Simulation summary

Crystal & Space group & Theory & Result \\
\hline
BaIr$_2$P$_2$ & I4/mmm, #139 & r2SCAN+rVV10 & total magnetic moment per atom 0.00 μB per atom \\
WSe2, doped with 10^20.6 cm⁻³ Nb, grown at 800 °C with anion share 0.3 & - & r2SCAN & log10 of the hole concentration in cm⁻³ 20.60; acceptor binding energy 0.0823 eV; dopant supersaturation -0.149 eV \\